DFT results

- Ba3 S8 Sn2 Sr1 (C2): PBEsol longitudinal speed of sound in a polycrystal 3.606 km/s, transverse speed of sound in a polycrystal 1.977 km/s, elastic Debye temperature 214.9 K
- Cl1 Cs1 K1 O2 (Cm): HSE06 lowest optical phonon at the zone centre (negative if imaginary) 54.67 cm⁻¹
- K3 Sb1 Te4 (I-43m): r2SCAN0 calculated band gap 1.90 eV
- Bi1 Ca2 Sb2 (Immm): HSE06 formation energy -0.76 eV per atom
- Al1 Ga2 N1 P2 (I-4m2), uniaxially strained by -1.5% along [001]: MS-PBEl volume 17.2 Å³ per atom
- SrNiSnGe2 (I4mm): r2SCAN lattice constant a 4.523 Å, lattice constant c 10.22 Å, density 6.515 g/cm³, mean distance to the nearest neighbour 2.624 Å
- Al1 Co1 Ir1 Zr1 (F-43m): rev-vdW-DF2 formation energy -0.75 eV per atom
- Au1 Hf1 Zn2 (F-43m): r2SCAN density of states within about 0.2 eV of the Fermi level 0.308 states/eV per atom, mean Fermi velocity 7.609 10⁵ m/s
- Al2 O11 Si1 Sn3 (P1): optB88-vdW hole mass (harmonic mean over directions) 2.757 m_e
- As1 Ga2 In2 Sb3 (Pmm2), (100) in-plane biaxial strain of +2%, no out-of-plane cell relaxation: SevenNet-0 (machine-learned potential) lowest optical phonon at the zone centre (negative if imaginary) 39.84 cm⁻¹
- Mg2 Se1 Te1 (I-42d), (001) in-plane biaxial strain of +2.4%, no out-of-plane cell relaxation: GLLB-SC calculated band gap 4.20 eV
- TiNbMoRu (F-43m): SCAN density of states within about 0.2 eV of the Fermi level 0.756 states/eV per atom, mean Fermi velocity 4.266 10⁵ m/s